Computed values

rev-vdW-DF2 run on Au1 Bi1 H4 (Cmmm, No. 65), under 2 GPa finished: maximum first-shell bond length around gold = 1.927 Å, volume change = -3.661 %
DFT-PBEsol run on Au1 Pd1 Sn8 (C222, No. 21) finished: maximum first-shell bond length around gold = 2.894 Å
DFT-r2SCAN run on Ag2 Au1 Cu2 In7 (P2, No. 3), under 2 GPa finished: maximum first-shell bond length around gold = 3.607 Å, volume change = -2.596 %
DFT-PBE run on Au1 S2 Sb1 (C2/m, No. 12), under 0.5 GPa finished: maximum first-shell bond length around gold = 2.587 Å, volume change = -1.180 %
DFT-PBEsol run on LaAu (Cmcm) finished: maximum first-shell bond length around gold = 3.198 Å
DFT-PBEsol run on Au4InSn (C2), +0.8% biaxial strain in the (001) plane finished: maximum first-shell bond length around gold = 3.455 Å, strain perpendicular to the (001) plane = -1.513 %
DFT-r2SCAN run on PdAu4Cu3Sn4 (C2/m), at 3 GPa finished: maximum first-shell bond length around gold = 2.926 Å, volume change = -2.663 %
DFT-PBEsol run on Ag2 Au3 Sn1 (C2/m, No. 12), -1.2% (001) biaxial strain finished: maximum first-shell bond length around gold = 2.998 Å, strain perpendicular to the (001) plane = 1.049 %
DFT-r2SCAN run on AuSn8Sb (C222) finished: maximum first-shell bond length around gold = 2.952 Å
DFT-r2SCAN run on Au1 In4 (Ccce, No. 68), +2% (010) biaxial strain finished: maximum first-shell bond length around gold = 2.877 Å, strain perpendicular to the (010) plane = -2.462 %
DFT-PBEsol run on Au1 Cu1 In4 Sn4 (C2, No. 5), -0.75% (001) biaxial strain finished: maximum first-shell bond length around gold = 2.887 Å, strain perpendicular to the (001) plane = 0.685 %
DFT-PBEsol run on Al1 Au1 Mn2 (Pmmm, No. 47), -0.75% (001) biaxial strain finished: maximum first-shell bond length around gold = 2.781 Å, strain perpendicular to the (001) plane = 0.583 %
DFT-PBE run on Ag3 Au3 Sn2 (Amm2, No. 38), -3.6% (001) biaxial strain finished: maximum first-shell bond length around gold = 3.209 Å, strain perpendicular to the (001) plane = 5.950 %
DFT-PBEsol run on Ag1 Au2 (Immm, No. 71), -3% (001) biaxial strain finished: maximum first-shell bond length around gold = 3.023 Å, strain perpendicular to the (001) plane = 4.525 %
DFT-PBE run on Au2 Cl3 Cs2 I3 (Fmm2, No. 42), ε_[001] = -1.2%, uniaxial finished: maximum first-shell bond length around gold = 2.705 Å, mean transverse normal strain = 0.263 %